DFT results

Formula  Space group  Method  ΔE<sub>f</sub> [eV/atom]
BaZn(CO<sub>3</sub>)<sub>2</sub>  R-3c  r2SCAN  -1.99
Sr<sub>2</sub>Mn<sub>3</sub>FeAs<sub>4</sub>  Cm  r2SCAN  -0.82